Simulation summary

crystal; symmetry; case; theory; remark; result
gas-phase reaction Si3H8 → SiH2(SiH3) + SiH3; -; -; a collision-limit estimate on r2SCAN-D4//PBE0-D3(BJ); not checked against measurements; "log10 k∞ (s⁻¹), upper bound, 200 °C -13.4; log10 k∞ (s⁻¹), upper bound, 300 °C -7.8; log10 k∞ (s⁻¹), upper bound, 400 °C -3.9"
clean (110) facet of W; -; "tetrakis(dimethylamido)hafnium adsorbed on a full inhibitor layer of trichloro(propyl)silane (bound by Si(nPr)Cl3 → SiC3H7* + 3 Cl*; 1.3 per nm²), 1.48 nm² cell"; r2SCAN+rVV10; "not checked against measurements; the inhibitors move aside, over an unknown barrier"; non-dissociative adsorption energy (negative if bound) -1.56 eV
nitrogen at the coincidence-lattice interface between Mo(110) and bcc Ta(110); -; most stable interstitial site, one solute atom per 0.63 nm², matched at 9:8 surface cells, rotated by 19.5°, Ta strained by 1.1% and 1.1%; r²SCAN; "not checked against measurements; an idealized interface, with no sites tried inside the Ta; an atom of the conductor has entered the other material"; segregation energy relative to an interstitial site in bulk Mo (negative = favorable segregation) -2.20 eV
β-ZrF4(100) carrying one extra ZrF4 formula unit; -; ligand transfer F* + TiCl4 → Cl* + TiFCl3, which hands Cl to the added Zr atom (originally bonded to 6 F), 1.54 nm² cell; RPBE//r2SCAN+rVV10; "r2SCAN+rVV10 missed its lab check on barriers; a higher saddle may lie on the way; a lower path may exist; the saddle may be that of another motion; this method's largest rise lies between other states"; "intrinsic activation energy (relative to the adsorbed reactant) -0.45 eV; transition state energy with respect to the separated reactants 0.57 eV; Ea,reverse relative to an intermediate 0.09 eV; overall energy barrier, desorption included (largest energy rise from any state to any later state) 1.07 eV"
cubic diamond (carbon); -; substitutional Li (LiC), charge +1, 2 unpaired electrons, Li relaxed off the site; r²SCAN; -; "d(Li–C) for the 3 closest C neighboring Li or its starting site 1.73 angstrom; interatomic distance between Li and the 4th nearest of the carbon atoms neighboring it or its starting position 2.17 angstrom"
uncovered (111) face of aluminum; -; "C atom (in C2H6N; bonded to 3 H and N; one of 2 alike) of the adsorbed product of the step Hf(NMe2)4 → Hf(NMe2)3* + NMe2*, coverage 0.91 per nm²"; PBEsol ΔSCF on r2SCAN+rVV10 geometries; "not checked against measurements; the product may have lower forms"; C 1s core-level shift (CLS) referenced to C with 3 H and one N as neighbors in the free Hf(NMe2)4 molecule, with the adsorbate-free substrate's work function added -1.26 eV
the gas-phase dissociation Me2S2 → CH3SS + CH3; -; parent molecule: dimethyl disulfide; B2GP-PLYP-D3(BJ)//ωB97X-D3(BJ); not checked against measurements; D_0 2.37 eV
Au_6 on O-terminated TiN(111), O filling every site of the next N layer; -; lowest form found, unreacted with the surface; GGA-PBEsol; "the same calculation in r2SCAN+rVV10 missed its lab check; a larger cell may hold a lower, longer shape; rests on an intact structure that is metastable against reacting with the surface; an idealized termination"; "energy gain per atom on clustering of isolated adatoms (positive if clustering is favorable) 1.82 eV; ΔE for detaching one adatom to infinite separation on the surface 2.15 eV; fragmentation energy into adsorbed clusters of 4 and 2 atoms 2.40 eV; fragmentation energy into adsorbed clusters of 3 and 3 atoms 1.97 eV"
fluorinated β-Ga2O3 (010) surface with an F coverage of 11.6 nm⁻²; -; reaction Ga* + 3 F* + 2 CH3CN(g) → Ga vacancy + GaF3(CH3CN)2(g) at a top Ga atom (originally bonded to 3 F and 2 O), 1.37 nm² cell; HSE06-D3(BJ)//r2SCAN+rVV10; "not checked against measurements; the surface is metastable, as it has a lower form"; ΔE_overall per atom removed 2.77 eV
CH3/Mo(111); -; -; RPBE//rev-vdW-DF2; the same calculation in rev-vdW-DF2 missed its lab check on binding energies; "harmonic-oscillator adsorption free energy at 10 Pa, 200 °C -0.67 eV; harmonic-oscillator adsorption free energy at 10 Pa, 300 °C -0.43 eV; harmonic-oscillator adsorption free energy at 10 Pa, 400 °C -0.19 eV"
a-GaZnO (Ga:Zn = 5:1); -; "O atom (bonded to 3 Ga; to 2 Ga and 1 Zn without the defect; 2.62 Å from the defect) at interstitial H (charge -1; as a hydroxyl; nearest metals Ga at 2.5 Å, Ga at 2.6 Å, Ga at 2.6 Å, Ga at 2.7 Å and Ga at 2.8 Å)"; LAK on r2SCAN geometries; "such values missed their lab check; a learned potential made the glass; metals trap two of the electrons, and in HSE06 such forms are almost never as stable as charge +1"; ¹⁷O quadrupole coupling C_Q (eQV_zz/h) 3.95 MHz
cubic ruthenium monosilicide; Pm-3m, #221; B at a vacancy trap on the Si sublattice; r2SCAN+rVV10 on rescaled r2SCAN geometries; not checked against measurements; "base-10 logarithm of the number of vacancies per host atom needed to bind half of the boron atoms at 100 °C -22.1; base-10 logarithm of the number of vacancies per host atom needed to bind half of the boron atoms at 400 °C -12.7; base-10 logarithm of the number of vacancies per host atom needed to bind half of the boron atoms at 800 °C -8.4"
the reaction Ta((CH3)3CN)(N(CH3)2)3(g) + 3 Al(CH3)3(g) → Al3Ta(s) + CH3C(CH2)CH3(g) + 3 CH3NCH2(g) + 4 C2H4(g) + HCN(g) + 7 H2(g); -; -; rev-vdW-DF2; this method missed its lab check, putting depositions too far uphill; "reaction energy (electronic) 10.19 eV; reaction free energy at 200 °C with each gas at 1 bar 1.73 eV; reaction free energy at 300 °C with each gas at 1 bar 0.28 eV; reaction free energy at 400 °C with each gas at 1 bar -1.17 eV"
adlayer of CO on Al-terminated γ-TiAl(110); -; 1.37 nm² cell; r2SCAN+rVV10//rev-vdW-DF2; "not checked against measurements; the slab's lower magnetic state isn't used"; "average binding energy per adsorbate at 10.2 per nm², with negative meaning bound -1.25 eV; average binding energy per adsorbate at 13.1 per nm², with negative meaning bound -1.09 eV; average binding energy per adsorbate at 16.1 per nm², with negative meaning bound -0.97 eV; average binding energy per adsorbate at 17.5 per nm², with negative meaning bound -0.92 eV"
free-standing Hf0.5Zr0.5O2 slab (parent phase: tetragonal P42/nmc, orientation: (110), cation layers: 6); -; indexed on a 3.6 × 3.6 × 5.2 Å cell, Hf and Zr in alternate planes, with 2 HF taken up on each face per 26 Å² cell; HSE06 on r2SCAN+rVV10 geometries; "not checked against measurements; it may have no barrier to the lower form; sensitive to the arrangement of H; only metastable; the k-mesh can miss a band edge"; bulk-referenced electron affinity (average of the two surfaces) 2.36 eV
wurtzite GaN with 25% Y on the cation sublattice; -; stress-free, one quasi-random Ga36Y12N48 cell; GGA-PBEsol; not checked against measurements; "a-axis lattice constant 3.342 angstrom; unit-cell dimension along the c axis 5.268 angstrom"
amorphous Ta2O5 between TiN(001) electrodes; -; model's 22 O atoms bonded to two Ta and one Ti in the amorphous Ta2O5 in a stack; PBEsol on r2SCAN geometries; "atoms' shifts narrowly missed their lab check; one small model of the interface; the shift's zero is unsure by a few tenths of an eV"; "average initial-state O 1s binding energy minus the mean value in the amorphous Ta2O5 layer 3–5.5 Å from the metal 0.24 eV; O 1s ΔBE (initial state, min) vs. the a-Ta2O5 average at 3–5.5 Å from the metal -0.16 eV; O 1s ΔBE (initial state, max) vs. the a-Ta2O5 average at 3–5.5 Å from the metal 0.78 eV"
N2 adsorbed on RhAl(110) exposing both Al and Rh atoms; -; -; detailed balance with unit sticking on rev-vdW-DF2; this method missed its lab check on binding energies; "log10 of the rate constant for desorption in s⁻¹ at 200 °C 9.9; log10 of the rate constant for desorption in s⁻¹ at 300 °C 10.8; log10 of the rate constant for desorption in s⁻¹ at 400 °C 11.4"
antipolar orthorhombic (Pbca) Hf0.5Zr0.5O2 with Al on 6.25% of cation sites, compensating vacancies on 1.56% and uncompensated vacancies on 1.56% of O sites; -; stress-free, one quasi-random Hf15Zr15Al2O62 cell; GGA-PBEsol; not checked against measurements; energy relative to the polar o-phase (Pca2_1) 7.1 meV per formula unit
rearranged form of bare C54-TiSi2(001), after adsorbing 7.7 H per nm²; -; removal of one surface atom as SiH4(g), 1.57 nm² cell; RPBE//r2SCAN+rVV10; "not checked against measurements; a rebuilt layer, which a real surface needn't reach; an upper bound"; E_rem, lowest value among the sites found, any ligands sourced from the surface 0.88 eV
wurtzite AlN with Ca on 16.7% of the cation sites and Hf on 16.7% of the cation sites; -; (0001) film at -1% biaxial strain, one quasi-random Al32Ca8Hf8N48 cell, single domain; GGA-PBEsol; not checked against measurements; "C11 265 GPa; C12 134 GPa; C13 117 GPa; C33 225 GPa; C44 71 GPa"
reaction H2O* + O* → 2 OH* on Mo/N-terminated β-Mo2N(001); -; -; harmonic transition-state theory on rev-vdW-DF2; "this method missed its lab check on barriers; a lower minimum than the products' lies just after the saddle; no saddle, as the path falls straight to the products"; lg(k_rev/s⁻¹) at 300 °C, site-normalised, unit coverages 11.4
3C-SiC; F-43m; Nb on C's site, charge +1, Nb relaxed off the site, no free-carrier scattering, 1e20 defects/cm³; PBEsol (partly with r2SCAN force constants) + T-matrix and Boltzmann transport; "the same calculation in r2SCAN missed its lab check on dopants that give free carriers; may not be converged in the phonon mesh; from a small supercell, whose images affect the defect strongly"; κ_lat at 300 K with the defects modeled as pure mass disorder 197 W/m·K
amorphous phase of In-Ga-Zn-O with 3:1:2 cation stoichiometry; -; "O atom (bonded to 1 Ga and 3 Zn; 2.96 Å from the defect) at an O vacancy holding two H (charge +2; as one H on metal and a hydroxyl; the missing O was bonded to 2 In and 1 Ga; nearest metals Ga at 1.8 Å, In at 2.2 Å, In at 2.4 Å, Ga at 3.4 Å and Zn at 3.5 Å)"; r²SCAN; "such values missed their lab check; a learned potential made the glass"; "¹⁷O quadrupole coupling C_Q (eQV_zz/h) 0.72 MHz; quadrupole asymmetry parameter η 0.43"
methylated a-SiO2 (SiOCH model) with 2.8 Si-CH3 and 1.4 OH per nm²; -; "reaction MeSO3H → O3SMe* + H* (by O-H scission, opening one of the surface's Si-O bonds; MeSO3H = methanesulfonic acid), 1.45 nm² cell"; HSE06-D3(BJ)//r2SCAN+rVV10; "r2SCAN+rVV10 missed its lab check on barriers; one patch of a glass that a learned potential made; the slab may have a lower form"; "Ea from the adsorbed state 1.54 eV; ETS relative to the separated reactants 0.47 eV"
aqueous-phase C7H6N2; -; "singlet, protonated at ring N; ligand, in any protonation state: benzimidazole"; ωB97M-V/SMD//B3LYP-D4 with no outer waters; -; "highest occupied molecular orbital (HOMO) energy -8.645 eV; E(LUMO) (may correspond to a diffuse state) 1.216 eV; implicit solvation energy -44.0 kJ mol⁻¹; net dipole moment 5.38 D"
GaMe3 adsorbed on hydroxylated α-Al2O3(0001), with 15.3 bridging OH per nm²; -; coverage 0.73 per nm², intact; RPA@PBEsol//r2SCAN+rVV10; not checked against measurements; adsorption energy (negative if bound) -0.89 eV
cleavage of the Si-N bond in Si(NH2)2(OH)-NHSiH3 (Si3N4 cluster model) by aqueous HF in the presence of H3PO4; -; 3 further explicit waters, etchant at 1 mol/L, its parts already together, associative path; ωB97M-V/C-PCM//B3LYP-D4; this method missed its lab check; ΔGPC relative to isolated reactants (T = 25 °C) -107.6 kJ mol⁻¹
free-standing (-111) slab of monoclinic (P21/c) HfO2 with 8 cation layers; -; bare; r2SCAN+rVV10; "not checked against measurements; the k-mesh can miss a band edge"; bulk-referenced electron affinity (average of the two surfaces) 2.74 eV
bare Ru(0001); -; ordered monolayer of the phosphonic acid C8H19O3P (R-PO(OH)2 → RPO3* + H2, R = octyl), 4.54 molecules per nm², 2 per cell; BEEF-vdW on rev-vdW-DF2 geometries; "this kind of calculation missed its lab check; such changes were mostly too negative"; change in work function after coating (Δφ) -0.96 eV
beta-silicon nitride; -; Nb atom occupying a Si lattice site (NbSi), net spin 2 μB at charge -1 and 1 μB at charge -2; r²SCAN; such values missed their lab check; full width at half maximum of the emission band at 0 K for hole capture at charge -2 0.64 eV
product complex for WF6 + Si(NH2)4 → W(NH2)F5 + SiF(NH2)3 in the gas phase; -; "singlet; second reactant: a molecular model of an amino group; surface modeled: silicon nitride"; ωB97X-D3(BJ); -; "ΔS with respect to the free reactants at 298 K and 1 bar -119.6 J/(mol K); sum of Hirshfeld atomic charges Σq over the fragment from reactant 1 -0.27 e"